{"formula": "VAmLiF₆", "sg": "P-31c, no. 163", "xc": "r2SCAN+U", "site-projected magnetic moment of Am [Bohr magnetons]": 5.69, "site-projected magnetic moment of V [Bohr magnetons]": 2.06}
{"formula": "face-centered cubic yttrium", "xc": "r2SCAN meta-GGA", "unscreened plasma energy of the conduction electrons [eV]": 4.09, "ħω of the lowest plasmon [eV]": 6.07, "quasi-static Q_LSPR (−ε_1/ε_2) at 633 nm": 0.24, "opaque-surface solar absorptance α_sol [%]": 41, "luminous transmittance T_lum for a 10 nm thin film [%]": 29, "mean imaginary dielectric constant ε₂ due to interband transitions at wavelengths of 800 to 2500 nm": 27}
{"formula": "NiBiSr₂O₆", "sg": "P2₁/c, no. 14", "xc": "r2SCAN+U", "magnetic moment [μ_B/atom]": 0.1}
{"formula": "Ni₂Sc₅", "sg": "Ibam, no. 72", "xc": "r2SCAN meta-GGA", "mean Bader charge on scandium atoms [e]": 1.22, "mean Bader charge on nickel atoms [e]": -3.06}
{"formula": "Ga₂IrRu", "sg": "P4/mmm, no. 123", "xc": "r2SCAN meta-GGA", "interband imaginary permittivity ε″ at 0.5 eV": 31, "interband imaginary permittivity ε″ at 0.75 eV": 19, "interband imaginary permittivity ε″ at 1 eV": 9.9, "interband imaginary permittivity ε″ at 1.25 eV": 7.6, "interband imaginary permittivity ε″ at 1.5 eV": 8.1, "interband imaginary permittivity ε″ at 2 eV": 10}
{"formula": "Sc₄As₂PS", "sg": "P2/m, no. 10", "xc": "r2SCAN meta-GGA", "C44 [GPa]": 80.4, "C55 [GPa]": 80.4, "C66 [GPa]": 67.3, "C15 [GPa]": -17.3, "C25 [GPa]": 16.8, "C35 [GPa]": -0.5}
{"formula": "C₉H₁₁ClN₆O₂", "sg": "P2₁, no. 4", "xc": "r2SCAN+rVV10", "electron effective mass m* [mₑ]": 4.50}
{"formula": "Ga₉Pt₂Dy₃", "sg": "Immm, no. 71", "xc": "r2SCAN meta-GGA", "density of states at the Fermi level with spin-orbit coupling [per eV per atom]": 0.28}
{"formula": "Cu₂ScLa₂", "sg": "P4/mbm, no. 127", "xc": "r2SCAN meta-GGA", "R at λ = 450 nm [%]": 45, "R at λ = 550 nm [%]": 47, "R at λ = 633 nm [%]": 61, "R at λ = 650 nm [%]": 63}
{"formula": "nickel hydrazinium sulfate (Ni(N₂H₅)₂(SO₄)₂)", "sg": "P-1, no. 2", "xc": "r2SCAN+U+rVV10 shifted to the HSE06 gap", "static refractive index n(0)": 1.63, "ion-clamped dielectric constant": 2.66, "refractive index n (λ = 589 nm)": 1.64, "long-wavelength refractive-index anisotropy": 0.016, "birefringence value (Δn) at λ = 589 nm": 0.016, "Abbe's number": 73}
{"formula": "AuNi₂Mn", "sg": "I4/mmm, no. 139", "xc": "r2SCAN meta-GGA", "site-projected magnetic moment of Mn [Bohr magnetons]": 3.81, "site-projected magnetic moment of Ni [Bohr magnetons]": 0.52, "site-projected magnetic moment of Au [Bohr magnetons]": 0.06}
{"formula": "Zn₁₁CuSc", "sg": "C2/m, no. 12", "xc": "r2SCAN meta-GGA", "scandium 3d density of states at the Fermi energy per eV per scandium atom": 0.90, "copper 3d density of states at the Fermi energy per eV per copper atom": 0.067, "zinc 3d density of states at the Fermi energy per eV per zinc atom": 0.007}
{"formula": "MgNiAl4O8", "sg": "R3m", "xc": "r2SCAN+U", "formation energy [eV/atom]": -3.0}
{"formula": "CoRu3Al4", "sg": "I4/mmm", "xc": "r2SCAN meta-GGA", "density of electronic states at ε_F [per eV per atom]": 0.60}
{"formula": "CuSrF₅", "sg": "C2/c, no. 15", "xc": "HSE06 hybrid DFT", "calculated E_g^dir [eV]": 3.54}
{"formula": "tricalcium magnesium disilicate (Ca₃MgSi₂O₈)", "sg": "C2/c, no. 15", "xc": "r2SCAN meta-GGA", "energy offset between the first and second valence bands [eV]": 0.00}
{"formula": "C8H12N2O3", "sg": "P-1", "xc": "r2SCAN+rVV10", "C 2p orbital occupancy per atom": 2.7, "centre of gravity of the occupied C 2p states with respect to the top of the valence band [eV]": -5.12, "H 1s orbital occupancy per atom": 0.6, "centre of gravity of the occupied H 1s states with respect to the top of the valence band [eV]": -5.67, "O 2p orbital occupancy per atom": 4.8, "centre of gravity of the occupied O 2p states with respect to the top of the valence band [eV]": -3.27}
{"formula": "Bi₂AuMg₆", "sg": "P-62m, no. 189", "xc": "r2SCAN meta-GGA", "interband imaginary permittivity ε″ at 3 eV": 18, "interband imaginary permittivity ε″ at 5 eV": 4.6}
{"formula": "AuPd₅Ba₈", "sg": "I-4, no. 82", "xc": "r2SCAN meta-GGA", "calculated band-gap energy (incl. SOC) [eV]": 0.00}
{"formula": "Na2UO4", "sg": "Pbam", "xc": "r2SCAN meta-GGA", "energy offset between the first and second valence bands [eV]": 0.13}
{"formula": "C3H7NO2S", "sg": "P212121", "xc": "r2SCAN+rVV10", "a-axis hole mass m_h,a [mₑ]": 7.2, "hole effective mass along [001] [mₑ]": 18, "hole effective mass along b [mₑ]": 18}
{"formula": "Rh₇Sr₃Si₂", "sg": "R-3m, no. 166", "xc": "r2SCAN meta-GGA", "strontium 4d density of states at the Fermi energy per eV per strontium atom": 0.23, "rhodium 4d density of states at the Fermi energy per eV per rhodium atom": 0.74, "silicon 3p density of states at the Fermi energy per eV per silicon atom": 0.22}
{"formula": "Bi₂AuZr₆", "sg": "P-62m, no. 189", "xc": "r2SCAN meta-GGA", "C11 [GPa]": 192, "C12 [GPa]": 87.2, "C13 [GPa]": 78.5, "C33 [GPa]": 156, "C44 [GPa]": 65.1}
{"formula": "Ru₂FeV", "sg": "Fm-3m, no. 225", "xc": "r2SCAN meta-GGA", "R at λ = 450 nm [%]": 64, "R at λ = 550 nm [%]": 67, "R at λ = 633 nm [%]": 62, "R at λ = 650 nm [%]": 62}
{"formula": "Y4AgSeS2", "sg": "P2/m", "xc": "r2SCAN meta-GGA", "Ag 4d orbital occupancy per atom": 9.7, "occupied Ag 4d band center relative to the Fermi level [eV]": -5.61, "Y 4d orbital occupancy per atom": 2.2, "occupied Y 4d band center relative to the Fermi level [eV]": -3.06, "Se 4p orbital occupancy per atom": 4.6, "occupied Se 4p band center relative to the Fermi level [eV]": -4.74}
{"formula": "HgCs₂TeBr₆", "sg": "Fm-3m, no. 225", "xc": "r2SCAN+rVV10", "spectral position of the reflectivity minimum [nm]": 520, "reflectivity at the dip [%]": 5}
{"formula": "Ni₁₅Fe₄Sb", "sg": "P4/mmm, no. 123", "xc": "r2SCAN meta-GGA", "smallest nickel–nickel separation d_min [Å]": 2.46, "NN Fe–Ni separation [Å]": 2.48, "NN Ni–Sb separation [Å]": 2.52}
{"formula": "In₂CaF₆", "sg": "C2/c, no. 15", "xc": "r2SCAN meta-GGA", "electron effective mass m* [mₑ]": 1.60}
{"formula": "Ti5Rh4Ir", "sg": "P4/mmm", "xc": "r2SCAN meta-GGA", "logarithmic volume derivative of the magnetic moment": 3.65, "K [GPa]": 204}
{"formula": "GaCoIr₂", "sg": "P4/mmm, no. 123", "xc": "r2SCAN meta-GGA", "NN Ir–Co separation [Å]": 2.59, "NN Ir–Ga separation [Å]": 2.59}
{"formula": "Pt₃Ru", "sg": "P4/mmm, no. 123", "xc": "r2SCAN meta-GGA", "density of electronic states at ε_F [per eV per atom]": 1.19}
{"formula": "neodymium antimonide (NdSb)", "sg": "P4/mmm, no. 123", "xc": "r2SCAN+rVV10", "volume-normalized absorption cross section of a small nanosphere in water (400–700 nm) [μm²/μm³]": 11, "volume-normalized absorption cross section of a small nanosphere in water (700–1350 nm) [μm²/μm³]": 4.0}